Calculated properties

| compound | symmetry | system | functional | calculated band gap [eV] |
|---|---|---|---|---|
| Ga3Al2As2Sb3 | Imm2, no. 44 | +5.4% shear deformation between [001] and [010] | HSE06@PBE | 0.75 |
| Mg3ZnO4 | Cmmm, no. 65 | uniaxially strained by +1% along [100] | HSE06@PBE | 4.94 |
| GeSiC2 | P-4m2 | -0.75% biaxial strain in the (001) plane | HSE06@PBE | 2.30 |
| Pb2HfTiO6 | I4mm, no. 107 | - | PBEsol+U | 2.33 |